rev-vdW-DF2 gives the reaction Me-amd* → CH3NC(CH3)NCH2* + H* on Ru(10-11) (Me-amd: N,N'-dimethylacetamidinate) (remark: not checked against measurements) a reaction energy relative to isolated adsorbed species, without coadsorbate interactions of -0.33 eV.
RPBE predicts that pseudomorphic Zn on Nb(100) (remark: the same calculation in r2SCAN+rVV10 missed its lab check on wetting) has an energy per atom to add ML 1, referenced to strain-free bulk metal (negative if wetting) of -0.75 eV, a per-atom energy of added monolayer 2 with the unstrained bulk metal as zero of -0.03 eV, a per-atom energy of added monolayer 3 with the unstrained bulk metal as zero of -0.03 eV, an excess surface energy of the monolayer-covered substrate over the bare substrate, bulk-metal reference of -1.09 J/m², an Eb per atom at 1 ML vs. free atoms (positive = bound) of 1.49 eV and a first-monolayer subsurface energy relative to the surface overlayer, per atom (negative if burial is favoured) of 1.27 eV.
rev-vdW-DF2 gives SiI2N(C(CH3)(NCH3))(CH3)* → SiIN(C(CH3)(NCH3))(CH3)* + I* on Si-terminated RhSi(011) (MnP-type, b < a < c) (remark: the saddle has no imaginary mode on a rigid slab) a d(Si–I) at the transition state for the bond being cleaved of 3.09 angstrom, a net QTAIM charge on the adsorbate in the transition state of -0.20 e and a change in forward activation energy on including zero-point energy of 0.00 eV.
r²SCAN+rVV10 gives Mg/Ti co-substituted wurtzite GaN with cation-site fractions of 8.33% Mg and 8.33% Ti ((0001) film, -2% biaxial strain, one Ga40Mg4Ti4N48 SQS) (remark: not checked against measurements) a lattice parameter a of 3.140 angstrom and a c-axis lattice parameter of 5.237 angstrom.
r²SCAN+rVV10 predicts that Gd-doped wurtzite GaN with Gd on 8.33% of cation sites ((0001) film, 0% biaxial strain, one Ga44Gd4N48 SQS) has an effective coordination number of gallium of 4.0, an average bond length of Ga of 1.953 angstrom, an effective coordination number of gadolinium of 4.0, an average bond length of Gd of 2.229 angstrom, an effective coordination number of nitrogen of 3.8 and an average bond length of N of 1.961 angstrom.
rev-vdW-DF2 gives the band of the O-H stretch of OH bonded to two Al (the lower in wavenumber of 2 such; one mode per cell) at the reacting site before the step O-H* + MoCl5 → O-MoCl4* + HCl on hydroxylated (0001) surface of α-Al2O3 at a bridging OH coverage of 15.3 nm⁻² (in-plane cell area of 1.4 nm²) (remark: such values missed their lab check in r2SCAN+rVV10) a ν̃_harm of 3672 1/cm.
ωB97M-V/SMD//B3LYP-D4 with 12 explicit outer waters plus a DLPNO-CCSD(T) correction found without them predicts that the aqueous ligand substitution [NbOF3(OH)(H2O)]⁻ + HF → [NbOF4(H2O)]⁻ + H2O (remark: not checked against measurements, and ωB97M-V/SMD's mean absolute error on binding constants is 1.8 log units) has a log K at 25 °C of 6.2.
a collision-limit estimate on PBE0-D3(BJ) predicts that the gas-phase reaction PH2Me → PH2 + Me (remark: not checked against measurements) has a log10 of an upper bound on the high-pressure rate constant in s⁻¹ at 200 °C of -14.6, a log10 of an upper bound on the high-pressure rate constant in s⁻¹ at 300 °C of -8.9 and a log10 of an upper bound on the high-pressure rate constant in s⁻¹ at 400 °C of -5.0.
r²SCAN+rVV10 predicts that the polar Pca2₁ phase of Hf0.5Zr0.5O2 with 6.25 cat.% Y and compensating vacancies on 1.56% of O sites ((111) film, -2% biaxial strain, one Hf15Zr15Y2O63 SQS) (remark: not checked against measurements) has a mean static dielectric constant at fixed strain of 22.0, a through-thickness static dielectric constant at fixed strain of 22.7, an average high-frequency dielectric constant ε∞ of 4.83, a low-frequency dielectric constant along [100], the long axis, at constant strain of 19.0, a static dielectric constant along b at fixed strain of 22.8 and a clamped static relative permittivity along the polar axis c of 24.4.
transition-state theory on r²SCAN+rVV10 gives a single Ru adatom at an A step (with a square microfacet) of Cu(111) (remark: this method missed its lab check on barriers; the adatom is metastable, as it's lower once it enters or rearranges the surface; only a scale, as the barrier is under 3 kT) a hop frequency per pathway on the terrace at 25 °C of 2e+11 s⁻¹, a hop frequency per pathway on the terrace at 100 °C of 3e+11 s⁻¹, a hop frequency per pathway on the terrace at 250 °C of 4.7e+11 s⁻¹ and a hop frequency per pathway on the terrace at 400 °C of 6.1e+11 s⁻¹.
RPBE//rev-vdW-DF2 predicts that C6H6 adlayer/MoSi2(10-11) (hexagonal phase, Si-terminated) (in-plane cell area 1.07 nm²) (remark: not checked against measurements; a wider cell binds a lone adsorbate more strongly) has an average adsorption energy per adsorbate at a coverage of 0.9 nm⁻² (negative if bound) of 1.30 eV.
r²SCAN ΔSCF on r²SCAN+rVV10 geometries gives a surface Ni atom (bonded to 6 Al and 4 Ni, and to W of the adsorbate; 0.2 Å below the adsorbate-free surface's top heavy atom) beside intact adsorbed WCl5 on bare NiAl(110) (coverage 1.08 per nm²) (remark: its lab check passed, but had no case like this) an initial-state contribution to the substrate-referenced nickel 2p3/2 binding-energy shift of 0.43 eV.